Computed values

| Formula | Symmetry | Method | Result |
|---|---|---|---|
| PdFeYGe2 | I-4m2, tetragonal | DFT-r2SCAN | Y 4d PDOS at EF (states/eV/Y atom) 0.53; Fe 3d PDOS at EF (states/eV/Fe atom) 0.89; Pd 4d PDOS at EF (states/eV/Pd atom) 0.13; Ge 4s PDOS at EF (states/eV/Ge atom) 0.008; Ge 4p PDOS at EF (states/eV/Ge atom) 0.13 |
| Au8Ag2V | P-1, triclinic | DFT-r2SCAN | largest sphere-integrated spin magnetic moment 2.43 μB |
| CuTlTe | P-6m2, hexagonal | DFT-HSE06 | calculated band gap 0.0 eV |
| Zn2Au4Ag3 | C2/m, monoclinic | DFT-r2SCAN | occupation n_4d per Ag atom 9.9; silver 4d band centre (filled states only, Fermi level at zero) -4.88 eV; occupation n_5d per Au atom 9.8; gold 5d band centre (filled states only, Fermi level at zero) -4.68 eV; occupation n_3d per Zn atom 10; zinc 3d band centre (filled states only, Fermi level at zero) -7.75 eV |
| Sn2InPt2RuY3 | Amm2, orthorhombic | DFT-r2SCAN | ε′(633 nm) 14; absorptive part ε2 of the complex permittivity for 633 nm light 16 |
| Ti8Pd3Ag | P4/mmm | DFT-r2SCAN | density of states at the Fermi level 0.61 per eV per atom |
| NiCuF4 | P2_1/c, monoclinic | r²SCAN+U | a-axis electron effective mass 4.1 m0; effective electron mass along c* 16 m0; electron mass parallel to the b-axis 32 m0 |
| CoNi | R-3m | DFT-r2SCAN | CIELAB lightness 84; a* (CIELAB colour) 2; CIELAB b* (+ yellow, − blue) 1; CIE 1976 a,b chroma 2 |
| Ba2Au3ZnGa4 | P-4m2 | DFT-r2SCAN | spectral reflectance R(λ) at 450 nm 59 %; spectral reflectance R(λ) at 550 nm 65 %; spectral reflectance R(λ) at 633 nm 65 %; spectral reflectance R(λ) at 650 nm 65 % |
| InPt2Mg4Ge | P-6m2, hexagonal | DFT-r2SCAN | unscreened free-electron (Drude) plasma energy 4.59 eV; minimum principal-axis bare plasma energy ħω_p,min 1.29 eV; energy of the lowest plasmon mode 13.91 eV; negative of the ratio of the real to the imaginary part of the permittivity at 633 nm 0.20; absorptance averaged over the solar spectrum in the opaque limit 44 %; VLT (10 nm film) 29 % |
| Pb2Cs2ICl5 | Amm2, orthorhombic | r²SCAN+rVV10 shifted to the HSE06 gap | calculated energy difference ΔE (absorption onset minus band gap) 0.05 eV; optical absorption edge at 10 μm⁻¹ (direct transitions only) 3.47 eV; linear absorption coefficient (direct transitions, 589 nm) 0.00 per μm; ideal solar cell efficiency η (thickness L = 0.5 μm, direct absorption) 7.1 % |
| NaCaUCl6 | P-31c | DFT-HSE06 | calculated band gap 3.2 eV |